crystal	system	method	result
adsorbed CF3 on clean TiN(100)	coverage 0.86 per nm², intact	rev-vdW-DF2	shortest bond from adsorbate C to surface Ti 2.28 Å
cyclo[CH2CH2CHCHCH] adsorbed on Si/Ti-terminated C54-TiSi2(131) (axes a < b < c)	-	rev-vdW-DF2	shortest bond from adsorbate C to surface Ti 2.38 Å; shortest bond from adsorbate C to surface Si 1.98 Å; shortest bond from adsorbate H to surface Ti 2.11 Å; longest C-C bond length within the adsorbate 1.55 Å; C-H bond length within the adsorbate 1.15 Å